compound & symmetry & case & theory & result \\
\hline
LaPtZn & P-6m2 & - & DFT-r2SCAN & density of states within about 0.2 eV of the Fermi level 0.620 states/eV per atom; mean Fermi velocity 4.842 10⁵ m/s; Drude plasma energy (mean over directions) 4.662 eV; Drude plasma energy (in the basal plane) 4.901 eV; Drude plasma energy (along c) 4.144 eV; resistivity times mean free path, ρλ (mean over directions) 13.27 10⁻¹⁶ Ω m² \\
YAu3P & P4mm & - & WC & density of states within about 0.2 eV of the Fermi level 0.351 states/eV per atom \\
NiFe$_{2}$Mn$_{2}$ & I4mm & +1% strain applied along the [001] axis & DFT-HSE06 & density of states within about 0.2 eV of the Fermi level 0.397 states/eV per atom; spin polarisation near the Fermi level -38.47 %; largest spin moment on one atom 4.244 μB; uniaxial stress, positive in tension 1.258 GPa \\
T′-PdLa$_{2}$O$_{4}$ & I4/mmm & at the lattice parameters of La$_{2}$CuO$_{4}$ & r2SCAN+rVV10 & density of states within about 0.2 eV of the Fermi level 0.414 states/eV per atom \\